With r²SCAN, we obtain for an In atom (bonded to 5 O; 3.77 Å from the defect) at an O vacancy holding one H (charge +1; as H on metal; the missing O was bonded to 1 In, 1 Ga and 1 Zn; nearest metals Ga at 1.6 Å, Zn at 2.1 Å, In at 2.5 Å, Zn at 3.0 Å and In at 3.6 Å) in a-InGaZnO4 (low density, 5.24 g/cc) (remark: such values missed their lab check, which had only other elements; a learned potential made the glass) a C_Q(¹¹⁵In) of 198 MHz and a quadrupolar asymmetry parameter η_Q of 0.88.
With r²SCAN, we obtain for an In atom (neighbours O at 2.11, 2.14, 2.15, 2.19 and 2.23 Å; nearest metal Zn at 3.05 Å; 1.65 Å from the defect) at an O vacancy (charge +2; the missing O was bonded to 2 In and 2 Zn; nearest metals In at 1.6 Å, Zn at 2.8 Å, In at 2.8 Å, Zn at 3.2 Å and Zn at 3.2 Å) in amorphous indium-zinc oxide (1:3 In:Zn) (remark: such values missed their lab check, which had only other elements; a learned potential made the glass; includes a lasting rearrangement of the glass) a C_Q(¹¹⁵In) of 240 MHz and a quadrupolar asymmetry parameter η_Q of 0.58.
Calculations on an In atom (with a share of the trapped electrons; neighbours O at 2.07, 2.11 and 2.16 Å; nearest metal In at 2.80 Å; 1.76 Å from the defect) at an O vacancy (charge 0; the missing O was bonded to 4 In; nearest metals In at 1.8 Å, In at 2.0 Å, In at 2.6 Å, In at 3.0 Å and In at 3.7 Å) in amorphous In2O3 with HSE06 on r2SCAN geometries (remark: such values missed their lab check, which had only other elements; a learned potential made the glass; it may ionize in a larger cell) yield a C_Q(¹¹⁵In) of 243 MHz and a quadrupolar asymmetry parameter η_Q of 0.63.
Calculations on an In atom (with a share of the trapped electrons; neighbours O at 2.03, 2.15, 2.16 and 2.29 Å; nearest metal In at 3.01 Å; 1.93 Å from the defect) at an O vacancy (charge 0; the missing O was bonded to 4 In; nearest metals In at 1.9 Å, In at 2.1 Å, In at 2.3 Å, In at 2.3 Å and In at 3.4 Å) in amorphous In-Ga-Zn-O (In:Ga:Zn = 10:1:1) with r²SCAN (remark: such values missed their lab check, which had only other elements; a learned potential made the glass) yield a C_Q(¹¹⁵In) of -162 MHz and a quadrupolar asymmetry parameter η_Q of 0.60.
Calculations on an In atom (bonded to 5 O at 2.04 to 2.23 Å) in amorphous In-Ga-Zn oxide (In:Ga:Zn = 3:2:1) (defect-free, quenched sample 2) with r2SCAN with semicore states (remark: such values missed their lab check, which had only other elements; a learned potential made the glass) yield a C_Q(¹¹⁵In) of -214 MHz.
With HSE06 on r2SCAN geometries, we obtain for an In atom (bonded to 6 O; 3.50 Å from the defect) at interstitial H (charge -1; as H on metal; nearest metals Ga at 1.8 Å, In at 1.9 Å, Ga at 2.8 Å, In at 3.1 Å and In at 3.3 Å) in amorphous In-Ga-Zn-O (In:Ga:Zn = 2:2:1) (remark: such values missed their lab check, which had only other elements; a learned potential made the glass; usually not the lowest form at this charge) a C_Q(¹¹⁵In) of -194 MHz.
Calculations on an In atom (bonded to 6 O at 2.10 to 2.47 Å) in amorphous In-Ga-Zn-O (In:Ga:Zn = 1:3:2) (defect-free, quenched sample 1) with HSE06 on r2SCAN geometries (remark: such values missed their lab check, which had only other elements; a learned potential made the glass; the sign means little, as η is near 1) yield a C_Q(¹¹⁵In) of 209 MHz.
With LAK on r2SCAN geometries, we obtain for an In atom (bonded to 5 O; 2.68 Å from the defect) at an O vacancy holding two H (charge +2; as one H on metal and a hydroxyl; the missing O was bonded to 4 In; nearest metals In at 2.1 Å, In at 2.2 Å, In at 2.7 Å, In at 3.1 Å and In at 3.5 Å) in amorphous In-Zn oxide (In:Zn = 2:1) (remark: such values missed their lab check, which had only other elements; a learned potential made the glass) a C_Q(¹¹⁵In) of 248 MHz.
Calculations on an In atom (bonded to 6 O; to 5 O without the defect; 2.05 Å from the defect) at an O vacancy (charge +2; the missing O was bonded to 3 In and 1 Ga; nearest metals In at 2.0 Å, In at 2.4 Å, In at 2.7 Å, Ga at 2.9 Å and In at 3.2 Å) in amorphous In-Ga-Zn-O (In:Ga:Zn = 4:2:3) with r²SCAN (remark: such values missed their lab check, which had only other elements; a learned potential made the glass; the sign means little, as η is near 1) yield a C_Q(¹¹⁵In) of -171 MHz and a quadrupolar asymmetry parameter η_Q of 0.97.
With r²SCAN, we obtain for an In atom (bonded to 6 O; 3.83 Å from the defect) at interstitial H (charge -1; as H on metal; nearest metals Ga at 1.8 Å, In at 1.8 Å, In at 2.9 Å, Ga at 3.0 Å and Ga at 3.3 Å) in amorphous indium-gallium oxide (2:1 In:Ga) (remark: such values missed their lab check, which had only other elements; a learned potential made the glass; usually not the lowest form at this charge) a C_Q(¹¹⁵In) of 103 MHz and a quadrupolar asymmetry parameter η_Q of 0.15.
With r²SCAN, we obtain for an In atom (bonded to 5 O; to 6 O without the defect; 3.89 Å from the defect) at an O vacancy (charge +2; the missing O was bonded to 2 In and 1 Ga; nearest metals In at 2.2 Å, Ga at 2.5 Å, In at 2.5 Å, Zn at 3.4 Å and In at 3.9 Å) in amorphous In-Ga-Zn-O (In:Ga:Zn = 1:1:2) (remark: such values missed their lab check, which had only other elements; a learned potential made the glass; includes a lasting rearrangement of the glass) a C_Q(¹¹⁵In) of 107 MHz and a quadrupolar asymmetry parameter η_Q of 0.55.
Calculations on an In atom (bonded to 6 O; 3.51 Å from the defect) at an O vacancy holding two H (charge 0; as two H on metals; the missing O was bonded to 1 In, 1 Ga and 2 Zn; nearest metals Zn at 2.0 Å, Zn at 2.0 Å, Ga at 2.5 Å, In at 2.8 Å and Zn at 3.1 Å) in amorphous In-Ga-Zn-O (In:Ga:Zn = 2:1:2) with HSE06 on r2SCAN geometries (remark: such values missed their lab check, which had only other elements; a learned potential made the glass; includes a lasting rearrangement of the glass) yield a C_Q(¹¹⁵In) of 204 MHz.
Calculations on an In atom (bonded to 4 O; 2.20 Å from the defect) at an O vacancy (charge +2; the missing O was bonded to 2 In and 2 Zn; nearest metals In at 2.2 Å, Zn at 2.2 Å, Zn at 2.2 Å, In at 2.3 Å and Zn at 3.6 Å) in amorphous In-Ga-Zn-O (In:Ga:Zn = 5:1:6) with r²SCAN (remark: such values missed their lab check, which had only other elements; a learned potential made the glass; includes a lasting rearrangement of the glass) yield a C_Q(¹¹⁵In) of -321 MHz and a quadrupolar asymmetry parameter η_Q of 0.81.
With HSE06 on r2SCAN geometries, we obtain for an In atom (bonded to 6 O at 2.05 to 2.31 Å) in amorphous In-Ga-Zn oxide (In:Ga:Zn = 2:1:1) (defect-free, quenched sample 7) (remark: such values missed their lab check, which had only other elements; a learned potential made the glass) a C_Q(¹¹⁵In) of -307 MHz.
With r²SCAN, we obtain for an In atom (bonded to 6 O; 3.03 Å from the defect) at interstitial H (charge +1; as a hydroxyl; nearest metals In at 2.5 Å, In at 2.6 Å, In at 2.7 Å, In at 2.9 Å and In at 3.0 Å) in amorphous indium-zinc oxide (5:1 In:Zn) (remark: such values missed their lab check, which had only other elements; a learned potential made the glass) a C_Q(¹¹⁵In) of 216 MHz and a quadrupolar asymmetry parameter η_Q of 0.55.
Calculations on an In atom (bonded to 5 O; 3.92 Å from the defect) at an O vacancy (charge 0; the missing O was bonded to 3 In; nearest metals In at 1.8 Å, In at 1.8 Å, In at 2.1 Å, Ga at 3.6 Å and Zn at 3.7 Å) in amorphous In-Ga-Zn-O (In:Ga:Zn = 3:1:2) with r²SCAN (remark: such values missed their lab check, which had only other elements; a learned potential made the glass) yield a C_Q(¹¹⁵In) of 177 MHz and a quadrupolar asymmetry parameter η_Q of 0.11.